r2SCAN meta-GGA run on CdTe (F-43m), in compression along [111], other stresses relaxed finished: compressive Cauchy stress at a compressive strain of 24% = 9.25 GPa